crystal; space group; system; functional; remark; result; experiment
Ti4SnC2Se; P-6m2; -; GGA-PBEsol; without LO-TO splitting; highest Γ-point phonon frequency 617 cm^-1; -
(10-10)-oriented trigonal barium vanadium cobalt oxide BaV2CoO8 surface; P-3; 13.4 Å film; HSE; -; largest single-site spin moment (m_max) 1.024 Bohr magnetons; -
Hf4Co7Ge6; Im-3m; Ni substituting for Co (6-fold site), 1 in 14; DFT-LDA; doubtful: it includes the strain energy of another functional's geometry; energy of substitution 0.3 eV; -
tetragonal tantalum molybdenum aluminum nitride Ta2MoAlN2; P4/nmm; C_i^0, 48-atom cell; GGA-PBEsol; -; density of states within about 0.4 eV of the Fermi energy 0.335 states/eV per atom; -
6H-SiC; P63mc; Cr_Si (site 3 of 3), 1 in 24; HISS; -; "calculated largest Eg near the Fermi energy 2.894 eV; calculated ε(lowest unoccupied) − ε(highest occupied) 2.894 eV; total spin magnetic moment of the cell 2 Bohr magnetons; largest single-site spin moment (m_max) 2.005 Bohr magnetons"; undoped SiC (6H, P63mc): band gap = 2.86 eV (300 K)
orthorhombic intermetallic YAg2Al2; Cmme; In_Al (5-fold site), 1 in 12; OFR2; doubtful: it includes the strain energy of another functional's geometry; energy of substitution 0.3 eV; -
orthorhombic vanadium oxide VO2; Pbca; -; HSE; -; largest single-site spin moment (m_max) 0.858 Bohr magnetons; -
NaBa2RuO6; Fm-3m; (110) surface, 5.8 Å film; r²SCAN; -; electron affinity 4.4 eV; -